DFT results

crystal; symmetry; case; theory; remark; result
²H at 180 °C and +0.8 GPa in Pd with 1000 vacancies per million lattice sites; -; -; GGA-PBE; positive pressure is hydrostatic tension; "energy barrier to migration 0.213 eV; trap binding energy 0.154 eV"
cubic Dy6Ni16Si7; Fm-3m; -; r²SCAN; 4f moments left out; net magnetic moment μ 0.00 μ_B/atom
tetragonal KPdAs; P4/nmm; (001) facet; r²SCAN+rVV10; -; E_vac − EF 1.87 eV
1.22 µm of AlGaAs2, doped to 1e15 cm⁻³; -; -; PBE bands matched to HSE06, with golden-rule ionisation and PBE phonon scattering in an energy-diffusion equation; -; field required for a hole-initiated impact ionization coefficient of 10⁴/cm 0.412 MV/cm